DFT results

CuCl(110), ligand transfer Cl* + Al(CH3)3 → CH3* + AlCl(CH3)2, which hands CH3 to a top Cu atom (originally bonded to 3 Cl), 1.60 nm² cell
functional: r²SCAN+rVV10
remark: the product has a lower form; the whole slab distorted, so it may not be the real surface
length of the C–Cu bond formed in the reaction, in the product geometry: 2.00 angstrom